Task: estimate the SCAN result for HfMoScVW2 [#8] (remark: doubtful: it includes the strain energy of another functional's geometry).
Answer: energy of mixing from HfScW2Mo2 and HfScW2V2 in the Imm2 structure -19.14 meV/atom